r²SCAN run on trigonal Ga2InAs3 (P31m), Te on the As site (Te_As) (next to 4 Ga), 1 in every 18 substituted finished: lattice constant a = 7.184 Å, lattice constant c = 6.770 Å, mean distance from the doped site to its 4 nearest neighbours = 2.746 Å, change in volume per atom = 2.634 %
optB88-vdW run on rhombohedral AuCoIr2La6 (R3) finished: density of states within about 0.4 eV of the Fermi level = 0.824 states/eV per atom
DD-r²SCANH+SOC run on Li2Pb2S3 (C2/m) finished: computed band gap = 1.46 eV
rVV10 run on tetragonal PbIn2F4 (I4/mmm), two-dimensional structure, 4-layer slab finished: electron affinity = 3.55 eV
r²SCAN run on rhombohedral ordered Zr0.5Ti0.5As (11-20) surface (R3m), 3.7 Å thick finished: work function = 4.37 eV
r²SCAN+D3(BJ) run on orthorhombic ordered CdS0.5Te0.5 (100) surface (Pmn21), 8.7 Å thick finished: ionization potential = 5.87 eV
revPBE0 run on Cd2SnGeP2As2 (C2) finished: computed band gap = 1.55 eV
N12 run on monoclinic RbCsHOCl (Cm) finished: electron effective mass = 0.45 m_e
PBEsol run on omega-titanium, substitutional Al (Al_Ti) (14-fold site), 1 in every 36 substituted finished: substitution energy = -0.93 eV
HSE06 run on monoclinic Cd2Cu2Ba2S5 (100) surface (C2/m), 6.6 Å thick finished: ionization potential = 4.07 eV
GW (G₀W₀@r²SCAN) run on tetragonal MgPb5Se3S3 (P4/mmm) finished: computed band gap = 0.78 eV
HSE12 run on tetragonal Al2Pt5Mg (100) surface (I4/mmm), 8.0 Å thick finished: density of states within about 0.2 eV of the Fermi level = 0.291 states/eV per atom
HSE06 run on hexagonal Ga3Ti10As3 (P-62m), Nb on the Ti site (Nb_Ti) (next to 2 As, 3 Ga and 10 Ti), 1 in every 20 substituted finished: substitution energy = 0.31 eV
HISS run on HfCo6Ga5 (Cmmm), (010) surface, 18.3 Å film finished: computed band gap = 0.00 eV
PBEsol run on YPtPdIn (P63mc), Sr substituting for Y, 1 in 8 finished: density of states within about 0.4 eV of the Fermi level = 0.520 states/eV per atom
PET-OMAD-S (machine-learned potential) run on hexagonal Ga2Au3Ba (P6/mmm), In on the Au site (In_Au), 1 in every 18 substituted finished: substitution energy = 0.33 eV
MACE-MPA-0 (machine-learned potential) run on tetragonal Ag4RhSc5 (P4/mmm) finished: lowest optical phonon at the zone centre (negative if imaginary) = 43.68 cm⁻¹
PBEsol run on orthorhombic InCuCoSb (Pmn21) finished: transverse speed of sound in a polycrystal = 2.294 km/s, elastic Debye temperature = 301.6 K
HSE06 run on cubic RuV3 (110) surface (Fm-3m), 4.2 Å thick (remark: doubtful) finished: density of states within about 0.2 eV of the Fermi level = 0.665 states/eV per atom
LDA run on ZrNiGe2 (P4/nmm), neutral Zr vacancy, 32-atom cell finished: density of states within about 0.4 eV of the Fermi level = 0.628 states/eV per atom
LDA run on In2Ga3AsSb4 (R3m), (11-20) surface, 6.6 Å film finished: ionization potential = 4.82 eV
r²SCAN+D3(BJ) run on 6R-tantalum disulfide, Ce on the Ta site (Ce_Ta) (site 2 of 2), 1 in every 8 substituted finished: density of states within about 0.4 eV of the Fermi level = 0.534 states/eV per atom
HSE06 run on tetragonal Mn4CaGe6 (001) surface (I-42m), 4.4 Å thick finished: magnetic moment = 1.39 μB/atom
HISS run on monoclinic In2ZnSr2 (C2/m), Li on the Zn site (Li_Zn), 1 in every 6 substituted finished: density of states within about 0.4 eV of the Fermi level = 0.553 states/eV per atom